Q: What does DFT-HSE06 give for monoclinic MgPdGa [P2₁/c]?
A: The density of states within about 0.4 eV of the Fermi energy is 0.225 states/eV per atom.